DFT results

When a freestanding sheet of HfS$_{2}$ is calculated with PBEsol, the valence band maximum below the vacuum level is 6.29 eV.
We ran revPBE on a freestanding sheet of Cl$_{2}$InTe$_{2}$Y (biaxial in-plane strain ε = +4.8%) (remark: doubtful) and found that its valence band maximum below the vacuum level is 5.92 eV.
We ran r2SCAN on a freestanding sheet of PtS$_{2}$Se$_{2}$Zr (remark: doubtful) and found that its valence band maximum below the vacuum level is 6.15 eV.
We ran HSE06@PBE on a freestanding sheet of Hf$_{3}$S$_{4}$Se$_{2}$ and found that its valence band maximum below the vacuum level is 6.46 eV.